Computed values

At the DFT (PBEsol) level, Al2InGa2Sb5 [C2] shows an average distance from In to its 4 nearest neighbors of 2.809 Å and an average distance from Al to its 4 nearest neighbors of 2.672 Å.
At the DFT (PBE) level, monoclinic Al4In3PAs6 [Cm, no. 8] shows an average distance from In to its 4 nearest neighbors of 2.633 Å.
According to DFT (r2SCAN), monoclinic AlGaIn3P2As3 [Cm, no. 8] has an average distance from In to its 4 nearest neighbors of 2.596 Å and an average distance from Ga to its 4 nearest neighbors of 2.436 Å.
At the r²SCAN+D3(BJ) level, monoclinic Ga2In2Te2SeS [Cm, no. 8] shows an average distance from In to its 4 nearest neighbors of 2.687 Å and an average distance from Ga to its 4 nearest neighbors of 2.561 Å.
At the DFT (PBE) level, monoclinic In6As5P [Cm, no. 8] shows an average distance from In to its 4 nearest neighbors of 2.663 Å.
According to DFT-LDA, orthorhombic Al2GaIn5Sb8 [Imm2, no. 44] has an average distance from In to its 4 nearest neighbors of 2.782 Å.
At the DFT (PBE) level, monoclinic Ga2InAl2P3As2 [Cm, no. 8] shows an average distance from In to its 4 nearest neighbors of 2.590 Å and an average distance from Al to its 4 nearest neighbors of 2.434 Å.
At the DFT (PBEsol) level, AlIn2GaPAs3 [Pm] shows an average distance from In to its 4 nearest neighbors of 2.588 Å and an average distance from Al to its 4 nearest neighbors of 2.457 Å.